First-principles data

r²SCAN run on V4Ni [C2/m], -1.5% biaxial strain in the (001) plane finished: density of states within about 0.2 eV of the Fermi energy = 1.145 states/eV per atom, strain-induced change in total energy = 5.112 meV atom⁻¹, average in-plane normal stress (+ tensile, − compressive) = -3.991 GPa
SG4 run on Al3PAs2 [I-4m2], -2% biaxial strain in the (001) plane finished: calculated minimum direct band gap = 1.626 eV
r²SCAN run on GeS2 [I-42d], +2.4% uniaxial strain along [110] finished: average lateral strain = -0.553 %
MACE-MPA-0 (machine-learned potential) run on PdAuAgIn [I-4m2] finished: wavenumber of the lowest-lying optical phonon at the Brillouin zone centre (negative if imaginary) = 75.34 cm^-1
PBEsol run on Rb2HgSnTe4 [I-42m] finished: E_f = -0.55 eV per atom
SevenNet-l3i5 (machine-learned potential) run on RbK2OCl [P4/mbm] finished: E_f = -1.39 eV per atom
BEEF-vdW run on Li2SnGeSe2S2 [Cm] (remark: doubtful: the cell and its end members may not have kept one structure) finished: enthalpy of mixing ΔH_mix from the Cm end members Li2SnGeS4 and Li2SnGeSe4 = 3.704 meV atom⁻¹
EAM (force field) run on TiTaMo4 [Cmmm] finished: average volume per atom = 16.2 A^3/atom
HSEsol run on Ta4Al3 [P6/mmm] finished: density of states within about 0.2 eV of the Fermi energy = 0.578 states/eV per atom
HSE06 run on Li3YSc2S3Te3 [P31m], +0.8% biaxial strain in the (10-10) plane finished: calculated band gap Eg = 1.98 eV
revM11 run on Rb2AuI [R-3m] finished: calculated band gap Eg = 7.39 eV
r2SCAN+D3(BJ) run on Hf2ZrTeS4Se [Cm] finished: S–neighbour distance averaged over the 3 closest atoms = 2.547 Å, Te–neighbour distance averaged over the 3 closest atoms = 2.889 Å